First-principles data

gas-phase reaction GeH3(OMe) → GeH2 + MeOH
functional: transition-state theory on PBE0-D3(BJ)
remark: not checked against measurements
log10 of the first-order rate coefficient at the high-pressure limit, in s⁻¹, at 200 °C: -11.5
log10 of the first-order rate coefficient at the high-pressure limit, in s⁻¹, at 300 °C: -7.1
log10 of the first-order rate coefficient at the high-pressure limit, in s⁻¹, at 400 °C: -4.0